Computed values

1. intermetallic TiNiCu2, (010) surface slab, about 8 Å thick (on the ordered crystal's own axes), with Co for the outermost Cu: PBEsol work function 4.45 eV
2. La2Ta2O5Se2(101) surface (space group No. 139), 12.0 Å film: HSE06 work function 2.14 eV
3. ZrTi5C6 (space group P4/mmm), neutral Ti vacancy (site 2 of 3), 48-atom cell: r2SCAN mean outward shift of the defect site's first shell of neighbours 0.068 Å, largest shift of a host atom 0.083 Å
4. Si6CGe5 (space group Pm), neutral C interstitial, 24-atom cell, from the pure elements: rev-vdW-DF2 formation energy 0.81 eV
5. intermetallic Co2Al5 (space group No. 194), Cu dopant on a Co site (6-fold site), 1 in 8: vdW-DF-C09 (remark: doubtful: it includes the strain energy of another functional's geometry) substitution energy 1.58 eV
6. magnesium gold oxide MgAu2O4 (space group No. 15), neutral vacant Au site, 28-atom cell: optB88-vdW net spin moment of the cell 3 μB, largest spin moment on one atom 0.533 μB
7. hafnium nickel silicide Hf3Ni2Si4 (space group No. 12), Ge dopant on a Si site (3-fold site), 1 in 12: PBEsol density of states within about 0.4 eV of the Fermi level 0.372 states/eV per atom
8. intermetallic Ca2In2Bi3, (001) surface slab, about 10 Å thick ({0001} on the underlying hexagonal axes), with Ga for the outermost In: PBEsol calculated band gap 0.00 eV
9. La2Zn5Al3 (space group P-4m2), neutral C interstitial, 30-atom cell, from the pure elements: r2SCAN+SOC (remark: doubtful: it includes the strain energy of another functional's geometry) formation energy 1.26 eV
10. Si4PN3 (space group No. 12): PBEsol formation energy -0.49 eV per atom
11. Ni2Zn2Ge (space group P-3m1), (10-10) surface, 13.6 Å film: PBEsol calculated band gap 0.00 eV
12. intermetallic Y2PdAu3Ga4 (space group No. 115), neutral Pd self-interstitial, 30-atom cell, from the pure elements: PBEsol formation energy 0.63 eV